Formula & Symmetry & Functional & Mean distance from the V site to its 10 nearest neighbours [Å] \\
\hline
Si6 V1 W2 & C2/m, No. 12 & r2SCAN & 2.565 \\